Calculated properties

Crystal & Space group & Method & Result \\
\hline
FeTcF6 & P-1 & r2SCAN+U & magnetic moment on the iron atom 3.48 μ_B; magnetic moment on the technetium atom -1.71 μ_B \\
Si2 Ta2 V1 & P4/mbm & DFT (r2SCAN) & magnetic moment on the tantalum atom -0.05 μ_B; magnetic moment on the vanadium atom 0.85 μ_B \\
Ac1 Na3 Np2 Te6 & C2/m & r2SCAN+rVV10 & magnetic moment on the neptunium atom 3.86 μ_B \\
Co1 Mg1 Mn3 O8 & C2/m & r2SCAN+U & magnetic moment on the cobalt atom 0.06 μ_B \\
Ag1 Ba6 Ru1 & P-31c & DFT (r2SCAN) & magnetic moment on the ruthenium atom 0.06 μ_B \\
La2ZnFeO6 & R-3 & r2SCAN+U & magnetic moment on the zinc atom -0.05 μ_B; magnetic moment on the iron atom 3.60 μ_B \\
Co1 Mn1 Pt6 & C2/m & DFT (r2SCAN) & magnetic moment on the manganese atom 4.04 μ_B; magnetic moment on the cobalt atom 2.31 μ_B \\
Cl4 Li1 U1 & I4$_1$/a & r2SCAN+U & magnetic moment on the uranium atom 2.75 μ_B \\
Cr2 Ru1 V1 & F-43m & DFT (r2SCAN) & magnetic moment on the vanadium atom 1.21 μ_B; magnetic moment on the ruthenium atom -0.36 μ_B \\
Ni1 Pd1 Rh4 & P4/mmm & DFT (r2SCAN) & magnetic moment on the nickel atom 0.96 μ_B; magnetic moment on the palladium atom 0.27 μ_B \\
Ce1 Na2 Se4 Sn1 & P2/m & r2SCAN+rVV10 & magnetic moment on the cerium atom 0.79 μ_B \\
YTa2Co9 & R-3m & DFT (r2SCAN) & magnetic moment on the yttrium atom -0.21 μ_B \\
Ba2 La1 O6 Pt1 & Fm-3m & DFT (r2SCAN) & magnetic moment on the platinum atom 0.36 μ_B; magnetic moment on the oxygen atom 0.08 μ_B \\
Cr1 Cs1 I8 Zn2 & R-3 & r2SCAN+U+rVV10 & magnetic moment on the chromium atom 3.22 μ_B \\
Sr2CoF6 & P21/c & r2SCAN+U & magnetic moment on the cobalt atom 2.61 μ_B \\
As2 Gd1 Lu1 & R-3m & DFT (r2SCAN) & magnetic moment on the gadolinium atom 7.02 μ_B; magnetic moment on the arsenic atom -0.05 μ_B \\